Crystal & System & Theory & Remark & Arrhenius activation energy of the reaction from the adsorbed state (250 °C) [eV] & Log10 of the rate constant of the reaction from the adsorbed state in s⁻¹ (250 °C) & Log10 of the reverse rate constant in s⁻¹ (250 °C) & Log10 of the reaction probability per collision (250 °C) \\
\hline
methylated amorphous SiO2 (a model of SiOCH), with 2.8 Si-CH3 and 1.4 OH per nm² & reaction O-H* + Ru(dmpd)2 → O-Ru(dmpd)* + Hdmpd (Ru(dmpd)2 = bis(2,4-dimethylpentadienyl)ruthenium), 1.45 nm² cell, gas at 10 Pa & transition-state theory on ωB97M-V//r2SCAN+rVV10 & r2SCAN+rVV10 missed its lab check on sticking probabilities; one patch of a glass that a learned potential made; the saddle may be that of another motion; the slab may have a lower form & 1.45 & -0.4 & 4.5 & -9.4 \\